First-principles data

An O atom (bonded to 1 In and 2 Ga; 3.96 Å from the defect) at interstitial H (charge +1; as a hydroxyl; nearest metals Zn at 2.3 Å, In at 2.4 Å, In at 2.6 Å, In at 2.7 Å and In at 3.5 Å) in a-InGaZnO (In:Ga:Zn = 3:2:1) was studied in HSE06 on r²SCAN geometries (remark: such values missed their lab check; a learned potential made the glass), where its ¹⁷O quadrupole coupling constant (C_Q) equals 5.50 MHz.
Zn_C in diamond (carbon) (charge +1, spin 3/2, about Td symmetry, nucleus: C with 4 C at 1.53 to 1.54 Å, 2.33 Å from the atom with the most spin, mean of 12 alike) was studied in PBEsol on HSE06 geometries, where its isotropic ¹³C hyperfine coupling constant equals 6.47 MHz, its anisotropic ¹³C HFC A_aniso (A∥ = A_iso + 2A_aniso) equals 1.78 MHz and its spin density integrated over the atom's Voronoi cell equals 0.039 electrons.
Within BEEF-vdW on rev-vdW-DF2 geometries, an ordered monolayer of the carboxylic acid C19H38O2 (R-COOH → RCOO* + H*, R = octadecyl, H* on a surface anion) on unpassivated (110) face of rutile-structured GeO2 (4.2 molecules per nm², 3 per cell) (remark: not checked against measurements; sensitive to the slab's thickness) is found to have a monolayer formation energy per molecule from the uncoated substrate and the vapor (negative values favorable) of -2.32 eV.
Within PBEsol, the band of the wag of CH2 bonded to C and two Mo (mixed with the wag of CH2 bonded to C and three Mo; one mode per cell) at the reacting site after the step Et* → CH2=CH2* + H* (earlier: Et is adsorbed alone) on clean Mo(110) (1.1 nm² cell) (remark: not checked against measurements; the product may have lower forms) is found to have an integrated IR absorption intensity per cell, polarised along the surface normal of 3.1 km/mol.
Within rev-vdW-DF2, the reaction SiH2N(C(CH3)(NCH3))(CH3)* → Me-amd* + SiH2* on Co/Si-terminated CoSi2(110) (Me-amd: N,N'-dimethylacetamidinate) is found to have a transition-state N–Si bond length for the bond being broken of 2.30 Å, a magnitude of the imaginary frequency at the transition state in the rigid-slab approximation of 122 cm^-1, a net Bader charge on the adsorbate in the activated complex of -0.47 e and a zero-point energy contribution to the forward activation barrier of 0.02 eV.
Within r²SCAN+rVV10, anatase TiO2 co-doped with 1 In substituting for Ti and 1 interstitial Li per 16 formula units (lowest arrangement found, stress-free, space group Pm) (remark: not checked against measurements) is found to have a ⟨In–X⟩ bond length of 2.101 Å, an effective coordination number (ECN) of indium of 5.8, a ⟨Ti–X⟩ bond length of 1.948 Å, an effective coordination number (ECN) of titanium of 5.9, a ⟨Li–X⟩ bond length of 1.932 Å and an effective coordination number (ECN) of lithium of 4.5.
An O atom (bonded to 4 In at 2.08 to 2.22 Å) in a-In-Zn-O (cation ratio In:Zn = 2:1) (defect-free, quenched sample 6) was studied in HSE06 on r²SCAN geometries (remark: such values missed their lab check; a learned potential made the glass), where its ¹⁷O quadrupole coupling constant (C_Q) equals 1.78 MHz.
Within optB88-vdW//rev-vdW-DF2, the reaction CH2N* → CH2* + N* on Al/Cu-terminated η2-CuAl(001) (axes b < c < a) (remark: not checked against measurements) is found to have a reaction energy for separately adsorbed reactants and products of -0.04 eV.
Within r2SCAN, a Ga atom (bonded to 4 O; 2.13 Å from the defect) at an O vacancy (charge +2; the missing O was bonded to 2 Ga and 1 Zn; nearest metals Zn at 1.8 Å, Ga at 2.1 Å, Ga at 2.6 Å, Zn at 3.0 Å and Ga at 3.3 Å) in a-Ga-Zn-O (cation ratio Ga:Zn = 2:1) (remark: not checked against measurements; a learned potential made the glass; without the cell's charged background, about 0.2 eV higher per unit of positive charge; with the core hole its sign may differ) is found to have an initial-state chemical shift of the Ga 1s binding energy from its mean in the defect-free film of 0.65 eV and an initial-state gallium 1s core-electron binding energy minus that of the same atom without the defect of 0.39 eV.
Within r²SCAN+rVV10, the band of the antisymmetric deformation of CH3 bonded to N (mixed with the umbrella of CH3 bonded to N; the higher in wavenumber of 2 such; 2 modes per cell) at the reacting site after the step SiMe3(NMe2) → SiMe3* + NMe2* on ZrO2(-111) (monoclinic, clean surface) (1.3 nm² cell) (remark: the product may have lower forms) is found to have a portion of the band attributable to the stated motion of 70 %.
An F atom (bonded to Hf of the surface; accepting 2 H bonds from O) of reacted HF (split into F (on Hf) and H (on O)) on hydroxylated monoclinic HfO2(-111), with 2.3 terminal OH, 2.3 bridging OH and 2.3 H2O per nm² (coverage 0.76 per nm²) was studied in PBEsol ΔSCF on r²SCAN+rVV10 geometries (remark: not checked against measurements; other products may be lower), where its F 1s binding energy shift relative to F bonded to H in gas-phase HF equals -4.85 eV.
Within HSE06-D3(BJ)//r²SCAN+rVV10 with a CCSD(T) cluster correction, the reaction O-B(NMe2)2* + H2O → O-B(NMe2)(OH)* + HNMe2 (co-reactant's ligand exchange; following O-H* + B(NMe2)3 → O-B(NMe2)2* + HNMe2; the grafted B is bonded to one O of the surface) on α-cristobalite SiO2(101) with 4.9 single silanols per nm² (1.63 nm² cell) (remark: r2SCAN+rVV10 missed its lab check on barriers; a lower path may exist) is found to have an E(TS) − E(adsorbed reactants) of 0.99 eV, an ETS relative to the separated reactants of 0.29 eV and a reverse activation energy relative to the adsorbed products of 1.22 eV.